First-principles data

r²SCAN with semicore states predicts that an In atom (bonded to 6 O at 2.10 to 2.26 Å) in amorphous InGaZnO₄ cooled from the melt at 270 K/ps (melt-quench model no. 7, without defects) (remark: such values missed their lab check, which had only other elements; a learned potential made the glass) has a quadrupole coupling C_Q of ¹¹⁵In of 217 MHz. rev-vdW-DF2 with HSE06 band edges gives P on Ge's site in alpha-GeSe [Pnma] (with the pure elements as reservoirs) (remark: not checked against measurements) a formation energy with Fermi level in mid gap of 1.08 eV and a most stable charge with Fermi level in mid gap of 1 e. PBEsol gives wurtzite Al0.83Sc0.17N with Y on 12.5% of the cation sites (stress-free, one quasi-random Al34Sc8Y6N48 cell, single domain) (remark: not checked against measurements) an elastic constant C11 of 276 GPa, an elastic constant C12 of 144 GPa, an elastic constant C13 of 125 GPa, an elastic constant C33 of 208 GPa and an elastic constant C44 of 90 GPa. r²SCAN+rVV10//rev-vdW-DF2 predicts that the (110) facet of CoSi₂, Co/Si-terminated, with adsorbed NO (surface cell area 1.21 nm²) (remark: not checked against measurements; a forced packing, past saturation; may be too high, as it was run without spin) has a mean adsorption energy per adsorbate (negative if bound) (12.4 per nm²) of -1.69 eV. transition-state theory on rev-vdW-DF2//r²SCAN+rVV10 gives TiCl4 adsorbed on Cu₂O(100) with bridging OH at an areal density of 5.6/nm², standing in for copper's native oxide (1.43 nm² supercell) (remark: not checked against measurements; includes a rearrangement of the surface) a Arrhenius activation energy of molecular desorption (250 °C) of 0.84 eV, a log10 of the rate constant of molecular desorption in s⁻¹ (150 °C) of 6.5, a log10 of the rate constant of molecular desorption in s⁻¹ (250 °C) of 8.4, a log10 of the rate constant of molecular desorption in s⁻¹ (350 °C) of 9.7 and a log10 of the rate constant of molecular desorption in s⁻¹ (450 °C) of 10.6. r²SCAN-D4//ωB97X-D3(BJ) predicts that the gas-phase dissociation SnH3(OH) → SnH2(OH) + H (remark: not checked against measurements) has a bond dissociation energy at 0 K of 3.00 eV. r²SCAN molecular dynamics gives one impact of a neutral 15 eV Ar atom on clean Cu(111) surface (incident along the normal, aimed at a point 0.1 Å from the middle of the widest gap between the top atoms, on a line that passes 1.36 Å from Cu at the top and 1.47 Å from Cu at the top, slab at 0 K, at the moment of the greatest force on the projectile) (remark: one trajectory, not a mean) a force on the projectile of 18.1 eV/Å, a distance from the projectile to the nearest Cu atom of 1.74 Å, a depth of the projectile (below the host's highest atom, negative above it) of -0.92 Å and a kinetic energy of the projectile of 4.07 eV. scalar-relativistic r²SCAN predicts that a two-atom system of uncharged Ar and Rb in free space (lowest electronic state found, unrestricted calculation) has a net number of unpaired spins (2 Å apart) of 1, a net number of unpaired spins (2.2 Å apart) of 1, a net number of unpaired spins (2.4 Å apart) of 1, a net number of unpaired spins (2.6 Å apart) of 1, a net number of unpaired spins (2.8 Å apart) of 1 and a net number of unpaired spins (3 Å apart) of 1.